Computed values

Formula, System, Method, Remark, Result
non-crystalline Al2O3 with 7.2 surface OH groups per square nanometer, "reaction MoCl5 → MoCl4* + Cl* at a full inhibitor layer of trichloro(propyl)silane (bound by Si(nPr)Cl3 + H* → SiC3H7Cl2* + HCl; 2.7 per nm²), less one molecule per cell,, 1.11 nm² periodic slab, gas held at 10 Pa", transition-state theory on r²SCAN+rVV10, "not checked against measurements; one patch of a glass that a learned potential made; the product can fall back, so it assumes a further step that takes 1 s; the slab has a lower form; with estimated vibrations", "log10 of the site-normalised net rate (s⁻¹) at 250 °C, parallel reactions not considered -9.2; log10 of the site-normalised net rate (s⁻¹) at 400 °C, parallel reactions not considered -10.2; log10 of the site-normalised net rate (s⁻¹) at 550 °C, parallel reactions not considered -10.8"
non-crystalline SiO2 with 4.1 surface OH groups per square nanometer, "reaction O-H* + MoO2Cl2 → O-MoO2Cl* + HCl at a full inhibitor layer of butylphosphonic acid (bound by BuPO3H2 + OH* → PC4H10O3* + H2O; 3.4 per nm²), less one molecule per cell,, 1.45 nm² periodic slab, gas held at 10 Pa", transition-state theory on HSE06-D3(BJ)//r²SCAN+rVV10, not checked against measurements; an unconfirmed saddle; one patch of a glass that a learned potential made; the separated products may be too high; the slab has a lower form; with estimated vibrations, "log10 of the site-normalised net rate (s⁻¹) at 250 °C, parallel reactions not considered 1.9; log10 of the site-normalised net rate (s⁻¹) at 400 °C, parallel reactions not considered 1.5; log10 of the site-normalised net rate (s⁻¹) at 550 °C, parallel reactions not considered 1.2"
amorphous Si3N4 with 4.3×10¹⁴ cm⁻² NH2 and 4.3×10¹⁴ cm⁻² NH, "reaction N-H* + MoCl5 → N-MoCl4* + HCl at a full inhibitor layer of 2,2,6,6-tetramethyl-3,5-heptanedione (enol) (bound by Hthd + NH2* → C11H19O2* + NH3; 1.7 per nm²), 1.16 nm² periodic slab, gas held at 10 Pa", transition-state theory on rev-vdW-DF2//r²SCAN+rVV10, "not checked against measurements; a higher saddle may lie on the way; from a constrained structure, not a true saddle; its edge-sharing tetrahedra may be unusually reactive; its electronic state is in doubt; one patch of a glass that a learned potential made; the by-product is still bonded; the slab has a lower form; with estimated vibrations", "log10 of the site-normalised net rate (s⁻¹) at 250 °C, parallel reactions not considered -13.9; log10 of the site-normalised net rate (s⁻¹) at 400 °C, parallel reactions not considered -11.2; log10 of the site-normalised net rate (s⁻¹) at 550 °C, parallel reactions not considered -9.5"
bare W(110), "reaction [C5H14NSi]* + AlMe2(OiPr) → Me* + [C5H14NSi]AlMe(OiPr)* (AlMe2(OiPr) = isopropoxodimethylaluminium) at a full inhibitor layer of (dimethylamino)trimethylsilane (bound by SiMe3(NMe2) → SiC5H14N* + ½ H2; 2.0 per nm²), 1.48 nm² cell, gas at 10 Pa", transition-state theory on rev-vdW-DF2//r²SCAN+rVV10, "not checked against measurements; no saddle was found; other bonds change too; the product can fall back, so it assumes a further step that takes 1 s; the products lie above the transition state; with estimated vibrations", "log10 of the site-normalised net rate (s⁻¹) at 150 °C, parallel reactions not considered -12.6; log10 of the site-normalised net rate (s⁻¹) at 250 °C, parallel reactions not considered -13.3; log10 of the site-normalised net rate (s⁻¹) at 350 °C, parallel reactions not considered -13.7"
clean (0001) surface of ruthenium, "reaction MoO2Cl2 → MoOCl2* + O* at a full inhibitor layer of bis(dimethylamino)dimethylsilane (bound by SiMe2(NMe2)2 → SiC6H17N2* + ½ H2; 1.9 per nm²), 1.57 nm² periodic slab, gas held at 10 Pa", transition-state theory on rev-vdW-DF2//r²SCAN+rVV10, "not checked against measurements; from a constrained structure, not a true saddle; the adsorbed precursor is ionized, so this holds only at about one per cell; the inhibitors move aside, over an unknown barrier; the product can fall back, so it assumes a further step that takes 1 s; the rate leaves out the wait in a deeper state, so may be far too fast; the top may be a constrained point on the way into the layer; with estimated vibrations", "log10 of the site-normalised net rate (s⁻¹) at 250 °C, parallel reactions not considered 3.2; log10 of the site-normalised net rate (s⁻¹) at 400 °C, parallel reactions not considered -0.5; log10 of the site-normalised net rate (s⁻¹) at 550 °C, parallel reactions not considered -2.8"
non-crystalline HfO2 with 6.7 surface OH groups per square nanometer, "reaction [C4H9S]* + HfCp2Me2 → Me* + [C4H9S]Hf(C5H5)2Me (HfCp2Me2 = bis(cyclopentadienyl)dimethylhafnium) at a full inhibitor layer of butanethiol (bound by BuSH + OH* → C4H9S* + H2O; 3.3 per nm²), 1.19 nm² periodic slab, gas held at 10 Pa", transition-state theory on optB88-vdW//r²SCAN+rVV10, not checked against measurements; an unconfirmed saddle; one patch of a glass that a learned potential made; the separated products may be too high; with estimated vibrations, "log10 of the site-normalised net rate (s⁻¹) at 150 °C, parallel reactions not considered -7.8; log10 of the site-normalised net rate (s⁻¹) at 250 °C, parallel reactions not considered -6.9; log10 of the site-normalised net rate (s⁻¹) at 350 °C, parallel reactions not considered -6.2"